Simulation summary

Within r2SCAN on r2SCAN+rVV10 geometries, an O atom (in CO; bonded to C; one of 2 alike) of reacted Cr(CO)6 (split into C4CrO4 (on Ru) and 2 × CO (on Ru)) on adsorbate-free Ru (0001) facet (surface concentration Γ = 0.99 nm⁻²) (remark: other products may be lower) is found to have a ground-state partial charge on O from Bader analysis of -1.08 e, a QTAIM charge of O in the presence of the core hole, including the hole's charge of -0.73 e and a screening electrons gained by the adsorbate with the core hole (Bader count, which overstates charge transfer) of 0.95.

Within rev-vdW-DF2, cleavage of chlorine from surface-bound SiCl2, with SiCl and Cl both staying adsorbed, on NiSi2(111) terminated by silicon (remark: this method missed its lab check) is found to have a forward activation barrier from the adsorbed reactant of 0.19 eV and a transition-state energy relative to the gas-phase reactant of -1.57 eV.